Simulation summary

According to r2SCAN meta-GGA, Na2YMoO4(PO4) [Ibca, orthorhombic] has a hole eff. mass (b direction) of 9.8 m_0, a hole mass along the a-axis of 15 m_0 and a c-axis hole mass mh,c of 19 m_0.